Computed values

Formula, Functional, Remark, ε(0)
a-Se70Ge30, r²SCAN, a learned potential made the glass, 7.644
amorphous Ti70Al30 oxide, r²SCAN, a learned potential made the glass, 20.544
a-(Ta2O5)0.342(TeO2)0.658, r²SCAN, a learned potential made the glass, 21.480
amorphous Si60La26Al14 oxide, r²SCAN, a learned potential made the glass, 9.027